DFT results

3C-silicon carbide [#216] by r2SCAN => ρ$_{calc}$ 3.22 g/cm3, decomposition energy ΔE$_{d}$ (compound minus competing phases) -299 meV per atom, cohesive energy (E$_{coh}$) 6.44 eV per atom; vs measured: density = 3.21 g/cm³ (3C), cohesive energy = 1227 kJ/mol, or 6.359 eV per atom (β, 0 K, from formation enthalpies)
RbY$_{3}$Te$_{4}$ [#194] by PBEsol => formation energy from the elements -1.39 eV per atom